DFT results

SiH4 adsorbed on Si(111), with one H on each top Si atom (coverage 0.87 per nm², intact) was studied in RPA@PBEsol//r2SCAN+rVV10 (remark: not checked against measurements), where its energy of adsorption, negative when adsorption is favorable equals -0.10 eV.
amorphous SiO₂ bearing 4.1 Si-CH₃ per nm², with adsorbed HF (associative (non-dissociative) adsorption at 0.69 nm⁻²) was studied in RPA@PBEsol//r2SCAN+rVV10 (remark: not checked against measurements; one small patch, and a learned potential made the glass), where its energy of adsorption, negative when adsorption is favorable equals -0.31 eV.
Within r2SCAN+rVV10//rev-vdW-DF2, N₂H₄ on ethylbenzene-modified Mo(110) (1.1 ethylbenzene molecules nm⁻²) (1.75 nm² cell, PhEt: ethylbenzene) (remark: the same calculation in rev-vdW-DF2 missed its lab check on clean surfaces) is found to have an Ead (negative = bound) of -1.66 eV.
WCl₅ precursor or reactant on a fluorinated α-Al₂O₃(0001) surface with 15.3 bridging fluorine atoms per nm² (associative (non-dissociative) adsorption at 0.73 nm⁻²) was studied in HSE06-D3//r2SCAN+rVV10 (remark: not checked against measurements), where its energy of adsorption, negative when adsorption is favorable equals -0.59 eV.